* Bi2Sb2SeTe5 (#1), neutral bismuth-on-antimony antisite defect (next to 1 Se and 5 Te), supercell size: 30 atoms, reference: pure elements: DFT (LDA) formation energy E_f -0.20 eV
* molybdenum(IV) telluride (MoTe2), neutral vacancy on the molybdenum sublattice in a sheet, supercell of 36 atoms, under tellurium-rich conditions: DFT-PBE formation energy E_f 1.68 eV
* Ge11Si (#156), neutral vacancy on the germanium sublattice (site 5 of 11), supercell of 48 atoms, under silicon-rich conditions: DFT (r2SCAN) (remark: doubtful: it includes the strain energy of another functional's geometry) formation energy E_f 2.88 eV
* YInAlN3 (#156), neutral vacancy on the aluminum sublattice, supercell size: 24 atoms, reference: pure elements: DFT (r2SCAN) (remark: doubtful: it includes the strain energy of another functional's geometry) formation energy E_f 7.07 eV
* Sc5InN6 (#164), neutral vacancy on the nitrogen sublattice (site 1 of 3), supercell size: 48 atoms, reference: pure elements: PET-OMat-S (machine-learned potential) formation energy E_f 3.57 eV
* LaRu2Si2 (#139), neutral vacancy on the lanthanum sublattice, supercell size: 25 atoms, reference: pure elements: rSCAN (remark: doubtful: it includes the strain energy of another functional's geometry) formation energy E_f 4.93 eV
* Mg2GaAl3O8 (#8), neutral vacancy on the oxygen sublattice (site 8 of 8), supercell size: 28 atoms, reference: pure elements: DFT-PBEsol formation energy E_f 5.72 eV
* Ge2Si5 (#1), neutral vacancy on the silicon sublattice (site 8 of 10), supercell of 28 atoms, under germanium-rich conditions: DFT-PBE (remark: doubtful: it includes the strain energy of another functional's geometry) formation energy E_f 3.14 eV
* PdAuAg6 (#123), neutral gold-on-palladium antisite defect, supercell size: 32 atoms, reference: pure elements: DFT-PBEsol formation energy E_f 0.08 eV
* TaWS3Te (#156), neutral sulfur self-interstitial, supercell size: 24 atoms, reference: pure elements: DFT (LDA) (remark: doubtful: it includes the strain energy of another functional's geometry) formation energy E_f 2.41 eV
* MgZn5O6 (#146), neutral vacancy on the zinc sublattice (site 2 of 3), supercell size: 24 atoms, reference: pure elements: DFT-PBEsol formation energy E_f 5.75 eV
* Sn3PtSe8 (#10), neutral lithium at an interstitial site, supercell size: 24 atoms, reference: pure elements: PET-MAD-S 1.6 (machine-learned potential) (remark: doubtful: it includes the strain energy of another functional's geometry) formation energy E_f -1.74 eV
* bct carbon (#139), neutral carbon self-interstitial, supercell size: 32 atoms, reference: pure elements: DFT (LDA) formation energy E_f 9.77 eV
* LaYTa2O8 (#3), neutral yttrium self-interstitial, supercell size: 24 atoms, reference: pure elements: SevenNet-0 (machine-learned potential) formation energy E_f 3.02 eV
* Ti4HgPbC2 (#187), neutral vacancy on the titanium sublattice (site 1 of 2), supercell size: 32 atoms, reference: pure elements: optB88-vdW (remark: doubtful: it includes the strain energy of another functional's geometry) formation energy E_f 3.75 eV
* HfPtS2Se2 (#6), neutral sulfur-on-platinum antisite defect, supercell size: 24 atoms, reference: pure elements: PBE+D3(BJ) formation energy E_f 1.89 eV
* rutile ruthenium oxide, neutral carbon at an interstitial site, supercell of 24 atoms, under ruthenium-rich conditions: vdW-DF-cx (remark: doubtful: it includes the strain energy of another functional's geometry) formation energy E_f 3.15 eV
* Ti3MoAl8 (Amm2), neutral Ti-on-Al antisite (next to 8 Al, 2 Mo and 2 Ti), 36-atom cell, from the pure elements: DFT-PBEsol formation energy E_f 0.20 eV
* calcium monosulfide (CaS) (#166), neutral vacancy on the calcium sublattice, (111) biaxial strain ε = +1.2%, 32-atom cell, Ca-rich limit: DFT-PBEsol (remark: doubtful: it includes the strain energy of another functional's geometry) formation energy E_f 7.66 eV
* NaSbTe2 (#166), neutral tellurium self-interstitial, supercell size: 28 atoms, reference: pure elements: DFT-PBE (remark: doubtful: it includes the strain energy of another functional's geometry) formation energy E_f 2.05 eV
* Ge5SiN8 (#82), neutral vacancy on the germanium sublattice (site 1 of 2), supercell size: 28 atoms, reference: pure elements: AM05 (remark: doubtful: it includes the strain energy of another functional's geometry) formation energy E_f 7.66 eV
* GaAlN2 (#156), neutral gallium-on-aluminum antisite defect (site 2 of 3), supercell size: 48 atoms, reference: pure elements: PBE+D3(BJ) (remark: doubtful: it includes the strain energy of another functional's geometry) formation energy E_f 1.85 eV
* rock salt strontium monotelluride, neutral vacancy on the strontium sublattice, supercell of 32 atoms, under tellurium-rich conditions: PBEsol+D3(BJ) (remark: doubtful: it includes the strain energy of another functional's geometry) formation energy E_f 2.90 eV
* B2S2Te, neutral boron-on-tellurium antisite defect in a sheet, supercell size: 35 atoms, reference: pure elements: MACE-MPA-0 (machine-learned potential) formation energy E_f -1.70 eV